Calculations on hexagonal LiBeSb in P63mc with r2SCAN meta-GGA yield a bulk elastic modulus of 58 GPa.
Calculations on cubic Dy3LuO6 in Ia-3 with r2SCAN meta-GGA yield a bulk elastic modulus of 157 GPa.
With GGA-PBEsol, we obtain for LiNbB4 in Immm a bulk elastic modulus of 218 GPa.
With r2SCAN meta-GGA, we obtain for hexagonal Ti4B2S3 in P-6m2 a bulk elastic modulus of 177 GPa.